Calculated properties

## Hf4ZnC2P (space group P-6m2)
r2SCAN results
mean Bader basin volume V_Bader of Hf: 13.1 Å³
mean Bader basin volume V_Bader of Zn: 23.9 Å³
mean Bader basin volume V_Bader of C: 14.4 Å³
mean Bader basin volume V_Bader of P: 20.6 Å³

## C₁₀H₁₂IN₃O₆S (space group P2₁/m)
r²SCAN+rVV10 results
mean Bader basin volume V_Bader of C: 9.5 Å³
mean Bader basin volume V_Bader of H: 3.2 Å³
mean Bader basin volume V_Bader of O: 16.8 Å³
mean Bader basin volume V_Bader of N: 15.4 Å³
mean Bader basin volume V_Bader of S: 4.9 Å³
mean Bader basin volume V_Bader of I: 42.6 Å³